DFT results

With r²SCAN+rVV10, we obtain for Ba$_{5}$Zn$_{3}$O (space group P4/nmm) a shear modulus μ of 15 GPa and an elastic modulus of 37 GPa.

Calculations on CBTS (space group C222$_{1}$) with DFT-r2SCAN yield a shear modulus μ of 16 GPa and an elastic modulus of 41 GPa.

Calculations on the LuGe$_{2}$ (021) surface (space group Cmcm) with DFT-r2SCAN yield a γ$_{surf}$ of 1.07 J m-2.

With DFT-PBEsol, we obtain for Pt$_{8}$Ag$_{14}$F (space group P2/m) a magnetization M of 0.00 μB/atom.